{"compound": "hydroxylated β-Ga₂O₃(010) surface with 5.8 terminal and 5.8 bridging OH groups per nm²", "system": "surface Ga atom (bonded to 5 O, and to O of the adsorbate; 1.8 Å below the adsorbate-free surface's top heavy atom) beside the adsorbed product of the step O-GaMe2* + N2O → O-GaMe(OMe)* + N2 (earlier: GaMe3 binds at O-H and loses Me as CH4), surface concentration Γ = 0.73 nm⁻²", "method": "HSE06 ΔSCF on r2SCAN+rVV10 geometries", "remark": "its lab check passed, but had no case like this; its calibration, in a metal, may not carry over; the product may have lower forms", "E_B(Ga 2p3/2) (adsorbate-free surface E_vac = 0, calibrated to one experimental line) [eV]": 1122.51}